Calculated properties

## Pb3Se2Te (P-3m1, no. 164), (11-20) face, 8.8 Å thick film
DFT-HSE06 results
theoretical bandgap: 1.64 eV

## Cu3AsS4 (I-42m), Fe substituting for Cu (site 1 of 2), 1 in 12
HSE12 results
cell spin magnetic moment: 3.235 μB
largest on-site spin moment: 3.489 μB